SrCu2S2 [Pnma] was studied in DFT (r2SCAN), where its static εr equals 15.
Within r2SCAN and r2SCAN+rVV10, Sr6Te3Se2S [C2/m] is found to have a static εr of 10.
Within DFT (r2SCAN), AsPO5 [P2_12_12_1] is found to have a static εr of 8.
Within DFT (r2SCAN), pyrochlore calcium pyroantimonate is found to have a static εr of 12.
Within r2SCAN+U and HSE06, Mg14MnVO16 [P4/mmm] is found to have a static εr of 10.
Within r2SCAN and r2SCAN+rVV10, HfTe5 (hafnium pentatelluride) [Cm] is found to have a static εr of 80.
Within r2SCAN+rVV10 and PBEsol+U, InCrSe3 [Pnma] is found to have a static εr of 12.
IrSe2 (iridium(IV) selenide) [Pnma] was studied in DFT (r2SCAN), where its static εr equals 20.
Within DFT (r2SCAN), LaSe2F [P-1] is found to have a static εr of 12.
Within r2SCAN and r2SCAN+rVV10, tetragonal CsAuI3 perovskite is found to have a static εr of 16.
Ca4N2Se [Cmcm] was studied in DFT (r2SCAN), where its static εr equals 23.
Within DFT (r2SCAN), CeHf3O8 [P-1] is found to have a static εr of 25.
Within r2SCAN and r2SCAN+rVV10, Ba3Sn2S7 [P2_1/c] is found to have a static εr of 12.
Within r2SCAN+U and HSE06, NiSb2O6 [P42/mnm] is found to have a static εr of 10.
ZnScGaO4 [R3m] was studied in DFT (r2SCAN), where its static εr equals 14.
LuP3O9 (lutetium metaphosphate) [Cc] was studied in DFT (r2SCAN), where its static εr equals 6.